Compound	Symmetry	Method	Calculated band gap [eV]
silicon ditelluride	Pa-3	LDA+SOC	0.0
SiCl3At	Pmn21	DD-r2SCANH	6.6